Calculated properties

DFT-LDA predicts that rutile-type TiO2 with 2 substitutional Al on the Ti sublattice and 1 vacancy on the O sublattice per 8-formula-unit cell (lowest arrangement found, (101) film strained 50% of the way to the lattice of IrO2, space group P1) (remark: not checked against measurements; the film keeps a shear from its dopants' order) has an in-plane lattice-mismatch strain via basal parameter a (negative if compressive) of -0.71 % and an ε_in-plane imposed through lattice constant c (tensile strain positive) of 3.63 %.